First-principles data

CC(O)CHCO(a) → OCCHCO(a) + C(a) on the ruthenium (10-11) surface by r2SCAN+rVV10//rev-vdW-DF2 (remark: the same calculation in rev-vdW-DF2 missed its lab check) -> Ea from the adsorbed reactant 1.00 eV
elementary step *AlH3(N(CH3)3) → *AlH3 + *N(CH3)3 on the (110) surface of molybdenum by r2SCAN+rVV10//rev-vdW-DF2 (remark: the same calculation in rev-vdW-DF2 missed its lab check; the barrier may be too low, as DFT didn't follow the whole path; it probably has a faster way to split) -> Ea from the adsorbed reactant 1.50 eV, transition-state energy relative to the gas-phase reactant -2.45 eV
reaction Al(EtCp)I* → AlI* + (EtCp)* on Al/Co-terminated CoAl(110) by r2SCAN+rVV10//rev-vdW-DF2 (remark: the same calculation in rev-vdW-DF2 missed its lab check; the energy of spin polarization is rev-vdW-DF2's; the slab's lower magnetic state isn't used) -> Ea from the adsorbed reactant 0.59 eV
CH3CH2CH3* → CH3CH2CH2* + H* on Ir(111) by RPBE//rev-vdW-DF2 (remark: the reactant is unbound in this method, so this means little) -> Ea from the adsorbed reactant 0.88 eV
decomposition of surface-bound CHOH to surface-bound CH and OH on silicon-terminated NbSi2(10-12) by RPBE//rev-vdW-DF2 (remark: the surface itself rearranges) -> Ea from the adsorbed reactant 0.46 eV
breakup of adsorbed BOC(CF3)(CHC(CF3)(O)) into surface-bound hfac and one B adatom on the rhodium (111) surface, hfac: hexafluoroacetylacetonate by optB88-vdW//rev-vdW-DF2 (remark: the same calculation in rev-vdW-DF2 missed its lab check) -> Ea from the adsorbed reactant 1.56 eV
reaction Ni(tmeda)* → Ni(CH3N(CH2)CH2CH2N(CH3)CH3)* + H* on Al/Ni-terminated NiAl(110), tmeda: tetramethylethylenediamine by rev-vdW-DF2 (remark: this method missed its lab check; the barrier may be too low, as DFT didn't follow the whole path) -> Ea from the adsorbed reactant 0.95 eV
reaction Al(iPr-amd)(C2H5)* → Al(iPr-amd)* + C2H5* on Al-terminated θ-CuAl2(001), iPr-amd: N,N'-diisopropylacetamidinate by optB88-vdW//rev-vdW-DF2 (remark: the same calculation in rev-vdW-DF2 missed its lab check; the saddle has no imaginary mode on a rigid slab) -> Ea from the adsorbed reactant 0.93 eV
reaction Ta(N(CH3)2)3(NH)* → Ta(N(CH3)2)3N* + H* on N-terminated ε-TaN(10-11) by rev-vdW-DF2 (remark: this method missed its lab check) -> Ea from the adsorbed reactant 1.25 eV
the reaction Ti(CH3NCH2)(N(CH3)2)Cl2* → Ti(N(CH3)2)Cl2* + CH3NCH2* on Si-terminated C54-TiSi2(111) by optB88-vdW//rev-vdW-DF2 (remark: the same calculation in rev-vdW-DF2 missed its lab check; only an estimate, as no saddle converged) -> Ea from the adsorbed reactant 0.78 eV
CH3CH(CH3)NC(CH3)NC(CH2)CH2* → CH3CH(CH2)NC(CH3)NC(CH2)CH2* + H* on Cu(111) by r2SCAN+rVV10//rev-vdW-DF2 (remark: the same calculation in rev-vdW-DF2 missed its lab check) -> Ea from the adsorbed reactant 1.43 eV
reaction Mo(CH3NCH2)* → Mo* + CH3NCH2* on Si-terminated hexagonal MoSi2(10-11) by RPBE//rev-vdW-DF2 (remark: the surface itself rearranges) -> Ea from the adsorbed reactant 1.22 eV
CH3C(O)CHC(CH2)O_ad → CH3C(O)CHCCH2_ad + O_ad on IrSi (011) (Si-terminated, axes b < a < c) by optB88-vdW//rev-vdW-DF2 (remark: the same calculation in rev-vdW-DF2 missed its lab check) -> Ea from the adsorbed reactant 1.22 eV
SiCl3CH3* → CH3* + SiCl3* on the Si-terminated TiSi(210) surface (b < c < a) by r2SCAN+rVV10//rev-vdW-DF2 (remark: the same calculation in rev-vdW-DF2 missed its lab check; a lower path, on which other bonds change too, may exist) -> Ea from the adsorbed reactant 2.21 eV, transition-state energy relative to the gas-phase reactant 1.57 eV
SiFN(CH3)2* → SiN(CH3)2* + F* on the Si-terminated NiSi2(111) surface by r2SCAN+rVV10//rev-vdW-DF2 (remark: the same calculation in rev-vdW-DF2 missed its lab check) -> Ea from the adsorbed reactant 1.20 eV
formation of MoCl* and NH3* from Mo(NH3)Cl* on the Mo/N-terminated (001) facet of β-phase Mo2N by rev-vdW-DF2 (remark: this method missed its lab check) -> Ea from the adsorbed reactant 0.83 eV